Calculated properties

Crystal	Space group	System	Functional	Remark	Result
ZnZrO3	Pnma	-	DFT (LDA)	-	hole mass (harmonic mean over directions) 0.979 m_e
sodium hexafluorotantalate	P42/mcm, No. 132	-	mBEEF	-	hole mass (harmonic mean over directions) 4.736 m_e
CdMg2S4Zn	I-4, No. 82	-	r2SCAN+D3(BJ)	-	hole mass (harmonic mean over directions) 0.577 m_e
BaCdO2	R-3m, No. 166	-	HLE16	-	hole mass (harmonic mean over directions) 1.219 m_e
ordered Mg0.5Zn0.5O	R3m, No. 160	(0001) in-plane biaxial strain of +2%, no out-of-plane cell relaxation	DFT (LDA)	doubtful	hole mass (harmonic mean over directions) 0.696 m_e
NaLiMg2B2N4	C222	-	BLYP	-	hole mass (harmonic mean over directions) 1.343 m_e; shear modulus (Hill average) 21.25 GPa; Young's modulus (Hill average) 58.05 GPa; highest zone-centre vibration of the computed cell 1672 cm⁻¹; energy of mixing from LiMgBN2 and NaMgBN2 in the I-4m2 structure -1.590 meV/atom; Poisson's ratio (Hill average) 0.366
F6HfMg	R-3, No. 148	-	DFT (r2SCAN)	doubtful	hole mass (harmonic mean over directions) 3.440 m_e
AgAuN4Te2	P-1, No. 2	-	BEEF-vdW	-	hole mass (harmonic mean over directions) 2.034 m_e; highest zone-centre vibration of the computed cell 2420 cm⁻¹
Ag2Al2SSe2Te	P1, No. 1	-	rev-vdW-DF2	doubtful	hole mass (harmonic mean over directions) 1.022 m_e
Cl6LiSrTl	P312, No. 149	-	DFT (LDA)	-	hole mass (harmonic mean over directions) 1.348 m_e
Cl4HgTi2	C2/m, No. 12	-	DFT (r2SCAN)	doubtful	hole mass (harmonic mean over directions) 1.466 m_e
Al3InO4	Amm2	-	HISS	-	hole mass (harmonic mean over directions) 0.948 m_e; highest zone-centre vibration of the computed cell 749.4 cm⁻¹
Pb2SnZnS4	Pm	-	MS2	doubtful	hole mass (harmonic mean over directions) 0.610 m_e
Hf2O7Sc2	Fd-3m, No. 227	-	r2SCAN+D3(BJ)	doubtful	hole mass (harmonic mean over directions) 0.795 m_e
Cs2SiZn	Cmcm, No. 63	-	MS-B86bl	-	hole mass (harmonic mean over directions) 0.845 m_e
SrBe2PAs	I4mm	-	LDA (VWN)	-	hole mass (harmonic mean over directions) 0.171 m_e